Simulation summary

| formula | space group | functional | result |
|---|---|---|---|
| orthorhombic K<sub>2</sub>CuMnCl<sub>6</sub> | Pbam, #55 | r2SCAN+rVV10 | largest atomic magnetic moment 4.22 μB; magnetisation μ<sub>0M</sub> 0.20 T; spin polarization ratio at the Fermi energy (absolute value) 83 %; E(lowest non-FM order) − E(FM) 11 meV per magnetic atom |
| Pd2Tl2Pb13 | I4/m | r2SCAN | ΔE<sub>f</sub> 0.0 eV/atom |
| triclinic Pr<sub>4</sub>Mn<sub>3</sub>GeO<sub>12</sub> | P-1, #2 | HSE06 | mean atomic volume 12 Å^3/atom |
| orthorhombic Sr<sub>2</sub>MnRhO<sub>6</sub> | Cmc2<sub>1</sub>, #36 | r2SCAN | largest atomic magnetic moment 2.39 μB; magnetisation μ<sub>0M</sub> 0.19 T; E(lowest non-FM order) − E(FM) 44 meV per magnetic atom |